Computed values

We ran HSEsol on a 2D sheet of HO₂Sc [Cmc2₁] (number of layers: 1) and found that its ionisation energy is 6.3 eV. We ran GGA-PBE on a 2D sheet of NbReS₆W and found that its ionisation energy is 5.7 eV. When the ClFOPb₂(110) surface [Cmme] (slab thickness = 8.0 Å) is calculated with GGA-PBE, the ionisation energy is 5.5 eV. We ran PBE0@PBE on the GaIn₂P₃(112̄0) surface [P3m1] (slab thickness = 8.1 Å) and found that its ionisation energy is 6.0 eV. We ran GGA-PBE on the AsGaInP(112̄0) surface [R3m] (slab thickness = 10.3 Å) and found that its ionisation energy is 5.0 eV. When the (112̄0) surface of silver indium telluride (AgInTe₂) [R3m] (slab thickness = 4.4 Å) is calculated with revPBE, the ionisation energy is 4.4 eV. We ran DFT-LDA on the ordered Mg₀.₅Zn₀.₅O(010) surface [Pmc2₁] (slab thickness = 11.2 Å) and found that its ionisation energy is 5.4 eV. We ran HSE06@PBE on the B3 zinc oxide(110) surface (slab thickness = 8.1 Å) and found that its ionisation energy is 7.5 eV. Experimentally, ZnO (P63mc) has an ionisation energy of 7.3 eV (n-type, photoelectric emission). We ran GGA-PBE on the CaSiSr(001) surface [Pnma] (slab thickness = 4.5 Å) and found that its ionisation energy is 1.0 eV. We ran GGA-PBEsol on the diamond-cubic germanium(110) surface (H-capped slab of thickness 6.0 Å) and found that its ionisation energy is 4.6 eV. When the α-quartz germania(0001) surface (slab thickness = 7.6 Å) is calculated with GGA-PBE, the ionisation energy is 8.3 eV. We ran r2SCAN meta-GGA on the (11-20) surface of wurtzite GaAs [P63mc] (12.0 Å film) and found that its ionisation energy is 5.3 eV. As measured, GaAs (F-43m) has an ionisation energy of 5.4 eV.